Computed values

SnSe:Na ([Na] = 10^19.92 cm⁻³, growth temperature 700 °C, anion share 1) by HSE (33% exact exchange) defect energies in mass action => log₁₀(p/cm⁻³) 20.06, log10 of the compensating charge density in e/cm³ 17.06, dopant supersaturation -0.0518 eV
4H polytype of SiC containing 10^18 Al dopant atoms/cm³ after growth at 2025 °C in a 10^−0.5 bar hydrogen ambient with anion share 1 by our DFT code (r2SCAN) (remark: hydrogen from H2 or its compound with the anion, whichever gives it the lower chemical potential) => log₁₀(p/cm⁻³) 17.45, acceptor level E$_A$ 0.160 eV, dopant supersaturation -1.82 eV
SnS:K ([K] = 10^18.9 cm⁻³, growth temperature 500 °C, anion share 1) by VASP (PBEsol with hybrid band edges) => log₁₀(p/cm⁻³) 19.35, acceptor level E$_A$ 0.00140 eV, log10 of the compensating charge density in e/cm³ 12.84, dopant supersaturation -0.146 eV
arsenic-doped CdTe containing 10 mol% MgTe, with a dopant concentration of 10^17.4 cm⁻³, grown at 420 °C and anion share 0.2 by our DFT code (r2SCAN) => log₁₀(p/cm⁻³) 17.24, log10 of the compensating charge density in e/cm³ 12.65, dopant supersaturation -0.263 eV